PET-MAD-S 1.6+D3(BJ) (machine-learned potential) run on ZrSnS4 [P1], substitutional Bi on the Sn site (Bi(Sn)) (site 1 of 2), 1 in 4 finished: substitution energy E_sub = 1.18 eV
BEEF-vdW run on Nb4Ru5Ir [P-1] finished: N(E) within ~0.4 eV of EF = 0.717 states/eV per atom
AM05 run on SrAg6In4 [P3], Ge substituting for In (11-fold site), 1 in 12 (remark: doubtful: it includes the strain energy of another functional's geometry) finished: substitution energy E_sub = 0.26 eV
PBEsol+D3 run on Ag2ZnIn2S5(010) surface [Cm], 6.0 Å film finished: ionization potential = 4.92 eV
r²SCAN+D3(BJ) run on Sr5IrSnN2 [P4/mmm], neutral N vacancy, 36-atom cell (remark: not the ground state) finished: N(E) within ~0.4 eV of EF = 0.323 states/eV per atom, spin polarization ratio near the Fermi energy = -1.42 %, total magnetization of the cell = 7.825 μB, largest single-site spin moment (m_max) = 0.783 μB
HSE06 run on Cs2NaScH6 [Fm-3m] finished: calculated bandgap = 4.22 eV
PBEsol run on rock salt NpS finished: V/N = 19.9 Å³/atom
HSE06 run on Rb2PtH4 [P42/mnm], neutral Pt vacancy, 56-atom cell finished: calculated max. energy gap near EF = 3.303 eV, calculated ε(lowest unoccupied) − ε(highest occupied) = 3.303 eV